DFT results

At the HSE06 level, BaCoO2 in P3121 shows a maximum spin magnetic moment on a single atom of 2.553 Bohr magnetons.
At the r²SCAN level, the (110) surface of Ni3AuZn2 in P4/mmm (5.9 Å thick film) shows an E_vac − E_F of 4.91 eV.